Simulation summary

compound, symmetry, case, method, result
Nb3Ir4Zn, P4/mmm, "Ga substituting for Zn, 1 in 4", DFT-PBEsol, density of states within about 0.4 eV of the Fermi level 0.751 states/eV per atom
Y2CuTe(110), #63, 7.9 Å film, WC, density of states within about 0.2 eV of the Fermi level 1.066 states/eV per atom